First-principles data

Q: What does r2SCAN give for BaAg2In intermetallic (P63/mmc, no. 194)?
A: The electrons per atom (filled shells, In 5p) is 3.0 and the band centre from the Fermi level (filled shells, In 5p) is -1.95 eV.

Q: What does r2SCAN give for monoclinic UFeGe (P21/m)?
A: The electrons per atom (filled shells, Ge 4s) is 1.2, the band centre from the Fermi level (filled shells, Ge 4s) is -8.91 eV, the electrons per atom (filled shells, Ge 4p) is 2.8 and the band centre from the Fermi level (filled shells, Ge 4p) is -2.92 eV.

Task: estimate the r2SCAN result for manganese gallium germanide (Mn6GaGe) (P-6m2, no. 187).
Answer: electrons per atom (filled shells, Mn 3d) 5.7, band centre from the Fermi level (filled shells, Mn 3d) -3.04 eV, electrons per atom (filled shells, Ga 4s) 1.4, band centre from the Fermi level (filled shells, Ga 4s) -7.40 eV, electrons per atom (filled shells, Ga 4p) 3.0 and band centre from the Fermi level (filled shells, Ga 4p) -3.45 eV

Task: estimate the r2SCAN+rVV10 result for scandium chloride (Sc5Cl8) (C2/m, no. 12).
Answer: electrons per atom (filled shells, Sc 3d) 1.7, band centre from the Fermi level (filled shells, Sc 3d) -2.98 eV, electrons per atom (filled shells, Cl 3p) 5.4 and band centre from the Fermi level (filled shells, Cl 3p) -6.38 eV

Q: What does r2SCAN+U+rVV10 give for tin vanadium bromide (SnV2Br6) (C2/m, no. 12)?
A: The electrons per atom (filled shells, Sn 5s) is 2.0, the band centre from the valence band top (filled shells, Sn 5s) is -5.56 eV, the electrons per atom (filled shells, Sn 5p) is 1.5, the electrons per atom (filled shells, V 3d) is 3.7, the band centre from the valence band top (filled shells, V 3d) is -1.09 eV and the electrons per atom (filled shells, Br 4p) is 5.4.

Task: estimate the r2SCAN result for LuTi2Ga4 (I4/mmm).
Answer: electrons per atom (filled shells, Ga 4s) 1.0, band centre from the Fermi level (filled shells, Ga 4s) -6.85 eV, electrons per atom (filled shells, Ga 4p) 2.3 and band centre from the Fermi level (filled shells, Ga 4p) -3.16 eV

Task: estimate the r2SCAN+rVV10 result for RbGeI3 (Pnma, no. 62).
Answer: electrons per atom (filled shells, Rb 4p) 6.0, band centre from the valence band top (filled shells, Rb 4p) -10.54 eV, electrons per atom (filled shells, Ge 4s) 2.0, band centre from the valence band top (filled shells, Ge 4s) -6.47 eV, electrons per atom (filled shells, Ge 4p) 1.9 and electrons per atom (filled shells, I 5p) 5.3

Task: estimate the r2SCAN+rVV10 result for barium tin arsenide (BaSnAs) (P4/nmm, no. 129).
Answer: electrons per atom (filled shells, Ba 5p) 6.0, band centre from the Fermi level (filled shells, Ba 5p) -13.24 eV, electrons per atom (filled shells, Sn 5s) 1.6, band centre from the Fermi level (filled shells, Sn 5s) -6.95 eV, electrons per atom (filled shells, Sn 5p) 2.5 and electrons per atom (filled shells, As 4s) 1.7

Q: What does r2SCAN+rVV10 give for cesium gallium aluminum chloride (CsGaAl2Cl8) (R-3, no. 148)?
A: The electrons per atom (filled shells, Cl 3p) is 5.5 and the band centre from the valence band top (filled shells, Cl 3p) is -2.18 eV.

Q: What does r2SCAN+rVV10 give for La4CSb2 (I4/mmm, no. 139)?
A: The electrons per atom (filled shells, La 5d) is 2.0, the electrons per atom (filled shells, La 4f) is 0.2, the band centre from the Fermi level (filled shells, La 4f) is -1.72 eV, the electrons per atom (filled shells, C 2p) is 3.0, the band centre from the Fermi level (filled shells, C 2p) is -2.11 eV and the electrons per atom (filled shells, Sb 5s) is 1.5.

Task: estimate the r2SCAN result for Ni8P2S (C2/m, no. 12).
Answer: electrons per atom (filled shells, Ni 3d) 8.9, band centre from the Fermi level (filled shells, Ni 3d) -2.29 eV, electrons per atom (filled shells, P 3p) 3.8, band centre from the Fermi level (filled shells, P 3p) -6.30 eV, electrons per atom (filled shells, S 3p) 4.6 and band centre from the Fermi level (filled shells, S 3p) -6.99 eV

Task: estimate the r2SCAN+rVV10 result for strontium calcium yttrium selenide (SrCaY2Se4) (P2/m, no. 10).
Answer: electrons per atom (filled shells, Y 4d) 2.1, electrons per atom (filled shells, Se 4p) 5.0 and band centre from the Fermi level (filled shells, Se 4p) -4.79 eV

Task: estimate the r2SCAN result for Ti12CuSn3 intermetallic (Pmmm, no. 47).
Answer: electrons per atom (filled shells, Ti 3d) 3.0, band centre from the Fermi level (filled shells, Ti 3d) -1.25 eV, electrons per atom (filled shells, Cu 3d) 9.6, band centre from the Fermi level (filled shells, Cu 3d) -3.33 eV, electrons per atom (filled shells, Sn 5s) 1.3 and band centre from the Fermi level (filled shells, Sn 5s) -8.38 eV

Q: What does r2SCAN give for Ti8InBi2 (C2/m)?
A: The electrons per atom (filled shells, Ti 3d) is 3.0, the band centre from the Fermi level (filled shells, Ti 3d) is -1.25 eV, the electrons per atom (filled shells, In 5s) is 1.2, the band centre from the Fermi level (filled shells, In 5s) is -6.24 eV, the electrons per atom (filled shells, In 5p) is 2.7 and the band centre from the Fermi level (filled shells, In 5p) is -2.44 eV.

Task: estimate the r2SCAN result for Y2MgAg6 intermetallic (C2/m, no. 12).
Answer: electrons per atom (filled shells, Y 4d) 2.4, band centre from the Fermi level (filled shells, Y 4d) -2.11 eV, electrons per atom (filled shells, Ag 4d) 9.8 and band centre from the Fermi level (filled shells, Ag 4d) -5.09 eV

Task: estimate the r2SCAN+rVV10 result for lithium silver chloride (LiAg2Cl6) (P21/c, no. 14).
Answer: electrons per atom (filled shells, Ag 4d) 9.4, band centre from the Fermi level (filled shells, Ag 4d) -3.90 eV, electrons per atom (filled shells, Cl 3p) 5.4 and band centre from the Fermi level (filled shells, Cl 3p) -2.31 eV

Q: What does r2SCAN+U give for lanthanum iron oxide (La3FeO7) (Cmcm, no. 63)?
A: The electrons per atom (filled shells, O 2p) is 4.8 and the band centre from the Fermi level (filled shells, O 2p) is -1.74 eV.

Task: estimate the r2SCAN result for strontium hafnium zirconium nitride (SrHfZr2N4) (R3m, no. 160).
Answer: electrons per atom (filled shells, Hf 5d) 2.1, band centre from the Fermi level (filled shells, Hf 5d) -4.70 eV, electrons per atom (filled shells, Zr 4d) 2.4, band centre from the Fermi level (filled shells, Zr 4d) -4.23 eV, electrons per atom (filled shells, N 2p) 4.3 and band centre from the Fermi level (filled shells, N 2p) -4.53 eV

Task: estimate the r2SCAN result for TiNiCuZn intermetallic (F-43m, no. 216).
Answer: electrons per atom (filled shells, Zn 3d) 9.9 and band centre from the Fermi level (filled shells, Zn 3d) -7.28 eV

Q: What does r2SCAN give for V2MnFeIr2Al2 (P-4m2, no. 115)?
A: The electrons per atom (filled shells, V 3d) is 3.8, the band centre from the Fermi level (filled shells, V 3d) is -2.83 eV, the electrons per atom (filled shells, Mn 3d) is 6.1, the band centre from the Fermi level (filled shells, Mn 3d) is -1.63 eV, the electrons per atom (filled shells, Fe 3d) is 6.9 and the band centre from the Fermi level (filled shells, Fe 3d) is -2.10 eV.

Task: estimate the r2SCAN result for lanthanum nickel iridium silicide (La2NiIr3Si4) (P-4m2, no. 115).
Answer: electrons per atom (filled shells, La 5d) 2.3, band centre from the Fermi level (filled shells, La 5d) -2.99 eV, electrons per atom (filled shells, La 4f) 0.2, band centre from the Fermi level (filled shells, La 4f) -2.12 eV, electrons per atom (filled shells, Ni 3d) 8.8 and band centre from the Fermi level (filled shells, Ni 3d) -2.29 eV

Task: estimate the r2SCAN result for rubidium americium oxide (Rb2Am3O6) (C2/m, no. 12).
Answer: electrons per atom (filled shells, Rb 4p) 5.9, band centre from the Fermi level (filled shells, Rb 4p) -12.26 eV, electrons per atom (filled shells, Am 6d) 1.2, band centre from the Fermi level (filled shells, Am 6d) -4.22 eV, electrons per atom (filled shells, Am 5f) 6.1 and band centre from the Fermi level (filled shells, Am 5f) -1.23 eV

Task: estimate the r2SCAN+U result for sodium silver plutonium chloride (NaAg2PuCl6) (R-3, no. 148).
Answer: electrons per atom (filled shells, Ag 4d) 9.9, band centre from the valence band top (filled shells, Ag 4d) -2.04 eV, electrons per atom (filled shells, Pu 6d) 1.8, electrons per atom (filled shells, Pu 5f) 5.2, band centre from the valence band top (filled shells, Pu 5f) -0.64 eV and electrons per atom (filled shells, Cl 3p) 5.5

Task: estimate the r2SCAN result for rock-salt YbS (Fm-3m).
Answer: electrons per atom (filled shells, Yb 5d) 1.7, electrons per atom (filled shells, Yb 4f) 13.8, band centre from the Fermi level (filled shells, Yb 4f) -0.26 eV, electrons per atom (filled shells, S 3p) 4.6 and band centre from the Fermi level (filled shells, S 3p) -4.56 eV